| Compound | Symmetry | Theory | Remark | Total magnetic moment per atom [μ_B/atom] |
|---|---|---|---|---|
| Cs₂CaSn₄ | Cmcm | DFT-PBE | - | 0.00 |
| Pt2CrO6 | C2/m | r²SCAN+U | the magnetic order is undecided | 0.23 |
| NaCuF₄ | P3̄ | DFT-r2SCAN | the magnetic order is undecided | 0.11 |
| thulium disulfide | P2₁/c | DFT-r2SCAN | 4f moments left out | 0.00 |
| RbCa(OH)₃ | P1 | r²SCAN+rVV10 | - | 0.00 |
| Sr2Ni3 | P-3m1 | DFT-r2SCAN | - | 0.12 |
| BaPdSn | P4/nmm | DFT-r2SCAN | - | 0.00 |
| Sr₂ZrGeO₆ | I4/m | DFT-r2SCAN | - | 0.00 |